## the reaction Ru(Cp)* → Ru* + (Cp)* on Ru(10-15)
rev-vdW-DF2 results
Ru-C distance in the transition state (breaking bond): 2.99 Å
magnitude of the transition state's imaginary frequency (rigid slab): 98 cm-1
net Bader charge on the adsorbate in the transition state: -0.41 e
zero-point correction to the forward barrier: -0.07 eV